Simulation summary

* Au₆In₂Sn (100) surface (No. 12), 8.7 Å slab: DFT (PBEsol) surface energy 0.81 J/m2
* CdHgMg₂Te₄ (112̄0) surface (No. 156), 11.4 Å slab: vdW-DF2 (remark: doubtful: it includes the strain energy of another functional's geometry) surface energy 0.30 J/m2
* Pb7S3Se4 (C2/m), (100) surface, 8.6 Å film: PET-OMAD-S (machine-learned potential) surface energy 0.45 J/m2
* Ir₃Se₂Te₄ (110) surface (No. 12), 7.7 Å slab: hybrid DFT (HSE06) (remark: doubtful: it includes the strain energy of another functional's geometry) surface energy 1.22 J/m2
* AuW (110) surface (No. 221), 18.1 Å slab: DFT (r2SCAN) surface energy -0.71 J/m2
* Au₂Sn₂Sr₃ (001) surface (No. 12), 7.6 Å slab: DFT (r2SCAN) surface energy 0.72 J/m2
* AsCu₂SbSr (100) surface (No. 129), 4.4 Å slab: SevenNet-0 (machine-learned potential) surface energy 0.47 J/m2
* aragonite CCaO₃ (001) surface (No. 62), 15.9 Å slab: DFT (r2SCAN) surface energy 0.73 J/m2; vs measured: CCaO3 (R-3c): surface energy 0.23 J/m² (single crystal, solid-vapour)
* cotunnite Cl₂Pb (001) surface, 10.0 Å slab: hybrid DFT (HSE06) surface energy 0.26 J/m2
* AuGaTe₃ (001) surface (No. 2), 12.5 Å slab: DFT (PBEsol) surface energy 0.28 J/m2
* La2PdIn2 (C2/m), (001) surface, 11.3 Å film: hybrid DFT (HSE06) (remark: doubtful: it includes the strain energy of another functional's geometry) surface energy 0.80 J/m2
* Al₂Mo₄TaW (112̄0) surface (No. 166), 6.6 Å slab: DFT (r2SCAN) surface energy 2.45 J/m2
* CuNi₂Ti (001) surface (No. 59), 4.4 Å slab: MACE-MPA-0 (machine-learned potential) surface energy 1.66 J/m2
* AuInMg (110) surface (No. 216), 9.1 Å slab: DFT (LDA) (remark: doubtful: it includes the strain energy of another functional's geometry) surface energy 1.04 J/m2
* Heusler Cu₂InNd (110) surface, 4.7 Å slab: DFT (r2SCAN) surface energy 0.76 J/m2
* SrCuBiSe3 (P21/m), (010) surface, 8.2 Å film: DFT (PBEsol) surface energy 0.49 J/m2